Calculated properties

Q: What does DFT (LDA) give for Cu<sub>4</sub>In<sub>4</sub>Se<sub>5</sub>S<sub>3</sub> (Imm2) (remark: doubtful: it includes the strain energy of another functional's geometry)?
A: The E<sub>f</sub> is -0.5 eV atom⁻¹.

Task: estimate the OFR2 result for VRu3Si2 (P4/mmm) (remark: doubtful: it includes the strain energy of another functional's geometry).
Answer: E<sub>f</sub> -0.5 eV atom⁻¹

Task: estimate the DFT-PBEsol result for Cs2Cu2CrTe4 (C2/m).
Answer: E<sub>f</sub> -0.5 eV atom⁻¹

Q: What does OFR2 give for Cs<sub>2</sub>AgAuCl<sub>5</sub>F (Fmm2) (remark: doubtful: it includes the strain energy of another functional's geometry)?
A: The E<sub>f</sub> is -1.3 eV atom⁻¹.

Task: estimate the DFT-HSE06 result for HfGeO4 (P21212).
Answer: E<sub>f</sub> -2.6 eV atom⁻¹

Q: What does r2SCAN+rVV10 give for Ba<sub>3</sub>SrTa<sub>2</sub>O<sub>9</sub> (P-3m1)?
A: The E<sub>f</sub> is -3.4 eV atom⁻¹.

Task: estimate the LAK result for ordered BaSe<sub>0.25</sub>Te<sub>0.75</sub> (Cmmm).
Answer: E<sub>f</sub> -2.1 eV atom⁻¹

Task: estimate the TPSS result for Zr<sub>3</sub>GeSi (Cmmm) (remark: doubtful: it includes the strain energy of another functional's geometry).
Answer: E<sub>f</sub> -0.9 eV atom⁻¹